Simulation summary

With TASK, we obtain for phosphorus on the oxygen site (P_O) (site 2 of 3) in thortveitite-type Sc₂Ge₂O₇ (1 in 21) a net μ_spin per cell of 1 Bohr magnetons and a maximum local spin moment of 0.395 Bohr magnetons.

Calculations on gold on the palladium site (Au_Pd) in InPd₄Sr (F4̄3m) (1 in 16) with DFT-HSE06 yield a DOS within ~0.4 eV of EF of 0.277 states/eV per atom.

With rev-vdW-DF2, we obtain for hafnium on the yttrium site (Hf_Y) (14-fold site) in Y₃CTe (Cmcm) (1 in 18) a DOS within ~0.4 eV of EF of 0.728 states/eV per atom.

With DFT-PBEsol, we obtain for Sc₃Y₂ (I4/mmm) an elastic stiffness constant C33 of 63.20 GPa, an elastic stiffness constant C44 of 33.22 GPa, a VRH Poisson's ratio of 0.294, a longitudinal wave velocity of the polycrystalline aggregate of 4.478 km s⁻¹, a polycrystalline transverse sound velocity of 2.417 km s⁻¹ and a Debye temperature from elastic constants of 269.8 K.

With DFT-r2SCAN, we obtain for lead on the tin site (Pb_Sn) in SnIn₃ (P4/mmm) (1 in 8) a substitution energy of -0.2 eV.

Calculations on MnLiSb (P4/nmm) with MS2 yield a maximum local spin moment of 4.108 Bohr magnetons.

Calculations on a (110) slab of NbTiC₂ (P4/mmm) (6.6 Å film) with optB88-vdW yield a computed bandgap of 0.0 eV.

Calculations on a neutral Pt-on-Mg antisite in Mg3Y3PtCuAl (P3) (27-atom cell) with HISS yield a DOS within ~0.4 eV of EF of 0.550 states/eV per atom.